PBEsol+DMFT run on NbCoCuAl (F-43m) finished: largest screened d-shell local moment in the paramagnetic phase = 0.143 μB, largest instantaneous d-shell moment m_inst = 1.735 μB
PBEsol+DMFT run on Mn3Pb (P4mm) finished: largest screened d-shell local moment in the paramagnetic phase = 2.978 μB, largest instantaneous d-shell moment m_inst = 3.280 μB